First-principles data

CuHg₂BSe₄ (space group I4̄, No. 82), Zn-for-Cu substitution, 1-in-5 replacement
functional: DFT (r2SCAN)
substitution energy: -0.3 eV

ZrS₂ (space group R3̄m, No. 166), sheet, 3-layer
functional: MS2
electron affinity: 5.3 eV